DFT results

[r²SCAN] YAlH6 in R-3m, no. 166: volume = 8.4 Å³ per atom
[r²SCAN] CaHf4TiCo4PtSb6 in P3m1, no. 156: bulk modulus = 116 GPa
[r²SCAN] (0001)-oriented Zr3Ni2CuSn3 surface in P3m1, no. 156, nonmagnetic calculation: surface energy = 1.61 J/m²
[r²SCAN] (110)-oriented Mo10Re3Al surface in P4/mmm, no. 123: surface energy = 2.91 J/m²
[r2SCAN+rVV10] Cd2GeSiAs4 in I-4: theoretical band gap = 0.65 eV
[r²SCAN] (100)-oriented CdSc4InO8 surface in F-43m, no. 216: surface energy = 0.67 J/m²
[GGA-PBEsol] CaCuAg5 in I-4m2, no. 119: energy of formation = -0.09 eV per atom
[Boltzmann equation in PBEsol] wurtzite-derived beryllium silicon nitride, temperature: 300: mean lattice thermal conductivity at 300 K by the Boltzmann equation in PBEsol = 157.51 W/(m K), lattice thermal conductivity in its worst direction at 300 K by the Boltzmann equation in PBEsol = 153.50 W/(m K), ratio of the best direction's lattice thermal conductivity to the worst's at 300 K by the Boltzmann equation in PBEsol = 1.04, mean width of the phonons, as a share of their frequency, at 300 K by the Boltzmann equation in PBEsol = 0.16 %, share of the lattice thermal conductivity that is tunnelling between modes at 300 K by the Boltzmann equation in PBEsol = 0.16 %
[r²SCAN] (010)-oriented BaRu2O4 surface in Pmmn, no. 59 (remark: may be polar): surface energy = 1.67 J/m²
[r2SCAN+U] CuCoO2 delafossite: shear modulus = 74 GPa, Young's modulus = 199 GPa
[r²SCAN] stannite Cu2ZnGeTe4: bulk modulus = 54 GPa
[r²SCAN] (001)-oriented CuAl4As3Te2 surface in I-4m2, no. 119: ionization potential = 5.53 eV
[HSE06] NaPbAt3 in Imm2: theoretical least direct gap = 2.33 eV
[r²SCAN] RuOs3Si4 in Im-3m: energy of formation = -0.42 eV per atom
[r²SCAN] Sc2SbTe in R-3m, no. 166: energy of formation = -1.24 eV per atom
[r2SCAN+U] (010)-oriented Pb8Ti8O23 surface in Pm, no. 6: surface energy = 0.80 J/m²